Computed values

r²SCAN and r²SCAN+rVV10 gives F₄GeMg (#5) a frequency of the highest polar LO mode of 634 1/cm.

r²SCAN and r²SCAN+rVV10 predicts that CdSb₂ (#33) has a frequency of the highest polar LO mode of 186 1/cm.

r2SCAN gives wurtzite SZn (#186) a frequency of the highest polar LO mode of 343 1/cm. Experiment gives SZn (zincblende, F-43m) a zone-centre LO phonon of 351 cm⁻¹ (Raman).

r2SCAN gives AuCuMgO₄ (#74) a frequency of the highest polar LO mode of 753 1/cm.

r²SCAN and r²SCAN+rVV10 predicts that Sr5SnSe6 (C2/m) has a frequency of the highest polar LO mode of 202 1/cm.

r2SCAN gives AlB₆BiO₁₈Sr₆ (#148) a frequency of the highest polar LO mode of 1354 1/cm.

r2SCAN predicts that ZnSn2O5 (Cmcm) has a frequency of the highest polar LO mode of 748 1/cm.

r2SCAN gives Ruddlesden-Popper SrLa2Al2O7 (I4/mmm) a frequency of the highest polar LO mode of 807 1/cm.

r²SCAN+rVV10 and HSE06 gives CuF₁₂Sb₂ (#2) a frequency of the highest polar LO mode of 725 1/cm.

r²SCAN+U and HSE06 predicts that gillespite I (BaFeO₁₀Si₄) has a frequency of the highest polar LO mode of 1285 1/cm.

r2SCAN gives B₆O₁₈ScSr₆Y (#148) a frequency of the highest polar LO mode of 1355 1/cm.

r2SCAN predicts that AlMgO₄Sc (#160) has a frequency of the highest polar LO mode of 811 1/cm.

r²SCAN and r²SCAN+rVV10 gives lecontite (NH₄NaSO₄·2H₂O) a frequency of the highest polar LO mode of 3597 1/cm.

r²SCAN+U and HSE06 predicts that N₂NiO₆ (#205) has a frequency of the highest polar LO mode of 1483 1/cm.

PBEsol+U gives pyrochlore O₇V₂Y₂ a frequency of the highest polar LO mode of 684 1/cm.

PBEsol+U gives AsMgO₆Rh (#163) a frequency of the highest polar LO mode of 669 1/cm.